Task: estimate the r²SCAN+rVV10 result for a Hg substitutional on In (Hg_{In}) (site 2 of 2) in NaScIn2Cl6 [R3] (1 in 8).
Answer: calculated widest gap near the Fermi level 2.080 eV and calculated gap between filled and empty levels 0.621 eV

Task: estimate the N12-SX result for the (11-20) β-strontium cyanamide surface (3.9 Å film).
Answer: calculated smallest direct gap 4.068 eV